DFT results

- tetragonal Mn2IrGa (P4/mmm), zinc incorporated on the gallium sublattice, 1 in 8: PBEsol+DMFT (remark: not the ground state) maximum dynamically screened moment of a d shell in the paramagnetic state 2.953 μB, largest instantaneous d-shell moment m_inst 3.250 μB
- cubic Cr2CoGe (F-43m), aluminum incorporated on the germanium sublattice, 1 in 8: PBEsol+DMFT maximum dynamically screened moment of a d shell in the paramagnetic state 1.071 μB, largest instantaneous d-shell moment m_inst 2.173 μB
- Li2CrCl4 (C2/c), neutral O interstitial, 28-atom cell: PBEsol+DMFT (remark: not the ground state) maximum dynamically screened moment of a d shell in the paramagnetic state 3.967 μB, largest instantaneous d-shell moment m_inst 4.023 μB
- NbOsSb (F-43m): PBEsol+DMFT maximum dynamically screened moment of a d shell in the paramagnetic state 0.000 μB, largest instantaneous d-shell moment m_inst 1.671 μB
- cubic VIrCoGa (F-43m), platinum incorporated on the cobalt sublattice, 1 in 8: PBEsol+DMFT maximum dynamically screened moment of a d shell in the paramagnetic state 1.389 μB, largest instantaneous d-shell moment m_inst 1.910 μB
- D0c Pt3Al, iron incorporated on the aluminum sublattice, 1 in 8: PBEsol+DMFT maximum dynamically screened moment of a d shell in the paramagnetic state 3.197 μB, largest instantaneous d-shell moment m_inst 3.302 μB
- CoRuPt2Ni3 (Imm2): PBEsol+DMFT maximum dynamically screened moment of a d shell in the paramagnetic state 1.276 μB, largest instantaneous d-shell moment m_inst 1.774 μB, quasiparticle mass renormalization 2.361
- tetragonal HfMnPd6 (P4/mmm): PBEsol+DMFT maximum dynamically screened moment of a d shell in the paramagnetic state 4.139 μB, largest instantaneous d-shell moment m_inst 4.212 μB
- Mn3Fe3Pt2Ni2 (P4mm): PBEsol+DMFT maximum dynamically screened moment of a d shell in the paramagnetic state 3.647 μB, largest instantaneous d-shell moment m_inst 3.788 μB
- hexagonal CrNiP (P-62m), neutral nickel on the chromium site, 27-atom cell: PBEsol+DMFT maximum dynamically screened moment of a d shell in the paramagnetic state 1.426 μB, largest instantaneous d-shell moment m_inst 2.419 μB
- isoferroplatinum (FePt3): PBEsol+DMFT (remark: not the ground state) maximum dynamically screened moment of a d shell in the paramagnetic state 2.937 μB, largest instantaneous d-shell moment m_inst 3.073 μB
- tetragonal BaFeCoP2 (I-4m2), (100) facet, 3.7 Å film: PBEsol+DMFT maximum dynamically screened moment of a d shell in the paramagnetic state 1.702 μB, largest instantaneous d-shell moment m_inst 2.194 μB
- monoclinic Fe2Ir2Rh2Pt3 (Cm): PBEsol+DMFT (remark: not the ground state) maximum dynamically screened moment of a d shell in the paramagnetic state 2.344 μB, largest instantaneous d-shell moment m_inst 2.684 μB
- Ir3Pt (P4/mmm), Fe substituting for Pt, 1 in 8: PBEsol+DMFT maximum dynamically screened moment of a d shell in the paramagnetic state 2.424 μB, largest instantaneous d-shell moment m_inst 2.738 μB
- hexagonal Ni2Cu7 (P-62m), neutral copper-site vacancy (11-fold site), 27-atom cell: PBEsol+DMFT maximum dynamically screened moment of a d shell in the paramagnetic state 0.217 μB, largest instantaneous d-shell moment m_inst 0.973 μB
- cubic HfFePtAl (F-43m), (110) facet, 6.6 Å film: PBEsol+DMFT maximum dynamically screened moment of a d shell in the paramagnetic state 1.894 μB, largest instantaneous d-shell moment m_inst 2.357 μB, quasiparticle mass renormalization 3.529
- orthorhombic RhCoNi4Al6 (Pmm2): PBEsol+DMFT maximum dynamically screened moment of a d shell in the paramagnetic state 0.322 μB, largest instantaneous d-shell moment m_inst 1.338 μB
- hexagonal V2WB6 (P6/mmm): PBEsol+DMFT maximum dynamically screened moment of a d shell in the paramagnetic state 0.208 μB, largest instantaneous d-shell moment m_inst 1.794 μB, quasiparticle mass renormalization 1.198
- Mn2CoAl (F-43m), Si substituting for Al, 1 in 8: PBEsol+DMFT maximum dynamically screened moment of a d shell in the paramagnetic state 3.225 μB, largest instantaneous d-shell moment m_inst 3.464 μB
- orthorhombic Co2Pt7 (Fmmm), iridium incorporated on the cobalt sublattice, 1 in 6: PBEsol+DMFT maximum dynamically screened moment of a d shell in the paramagnetic state 1.764 μB, largest instantaneous d-shell moment m_inst 1.990 μB
- tetragonal RhCoNiAl (I-4m2): PBEsol+DMFT maximum dynamically screened moment of a d shell in the paramagnetic state 0.989 μB, largest instantaneous d-shell moment m_inst 1.633 μB
- monoclinic LiFeAs2O7 (C2), bismuth incorporated on the arsenic sublattice, 1 in 6: PBEsol+DMFT maximum dynamically screened moment of a d shell in the paramagnetic state 4.680 μB, largest instantaneous d-shell moment m_inst 4.711 μB
- tetragonal WMoGe4 (P4/mmm): PBEsol+DMFT maximum dynamically screened moment of a d shell in the paramagnetic state 0.019 μB, largest instantaneous d-shell moment m_inst 1.710 μB, quasiparticle mass renormalization 1.039
- monoclinic Mg2V3O8 (C2/m), (100) facet, 4.9 Å film: PBEsol+DMFT maximum dynamically screened moment of a d shell in the paramagnetic state 0.902 μB, largest instantaneous d-shell moment m_inst 1.564 μB, quasiparticle mass renormalization 3.696
- cubic MnTiF6 (Fm-3m): PBEsol+DMFT maximum dynamically screened moment of a d shell in the paramagnetic state 4.897 μB, largest instantaneous d-shell moment m_inst 4.908 μB
- ScCoP (Pnma): PBEsol+DMFT maximum dynamically screened moment of a d shell in the paramagnetic state 0.215 μB, largest instantaneous d-shell moment m_inst 1.397 μB
- La2NiAgZn (P21/m): PBEsol+DMFT maximum dynamically screened moment of a d shell in the paramagnetic state 0.039 μB, largest instantaneous d-shell moment m_inst 1.008 μB, quasiparticle mass renormalization 1.042
- rhombohedral MnPdTe (R3m), iron incorporated on the manganese sublattice, 1 in 8: PBEsol+DMFT maximum dynamically screened moment of a d shell in the paramagnetic state 4.184 μB, largest instantaneous d-shell moment m_inst 4.242 μB
- hexagonal TiRuSi (P-62m): PBEsol+DMFT maximum dynamically screened moment of a d shell in the paramagnetic state 0.096 μB, largest instantaneous d-shell moment m_inst 1.577 μB, quasiparticle mass renormalization 1.155
- orthorhombic TiVO4 (Imm2), (010) facet, 3.8 Å film: PBEsol+DMFT maximum dynamically screened moment of a d shell in the paramagnetic state 0.788 μB, largest instantaneous d-shell moment m_inst 1.575 μB, quasiparticle mass renormalization 4.398
- orthorhombic MnZn2N3 (Cmc21), (100) facet, 9.4 Å film: PBEsol+DMFT (remark: not the ground state) maximum dynamically screened moment of a d shell in the paramagnetic state 1.773 μB, largest instantaneous d-shell moment m_inst 2.363 μB
- VNiGe (Pnma): PBEsol+DMFT maximum dynamically screened moment of a d shell in the paramagnetic state 0.434 μB, largest instantaneous d-shell moment m_inst 1.978 μB, quasiparticle mass renormalization 1.433